Computed values

Compound; Symmetry; System; Theory; Ionization potential [eV]
WMoTe4; Cmm2; sheet, 1 layer; rev-vdW-DF2; 4.83